Simulation summary

Task: estimate the r²SCAN+rVV10 result for F2 adsorbed on hydroxylated wurtzite ZnO(0001), with 5.6 bridging OH per nm² (coverage 0.92 per nm², reacted: split into 2 × F (on Zn), 1 F-F bond opened) (remark: a self-trapped state could be lower; the gap nearly closes, so it's sensitive to the cell and method; the slab has an unscreened polarization field).
Answer: nonlocal dispersion term of the adsorption energy -0.14 eV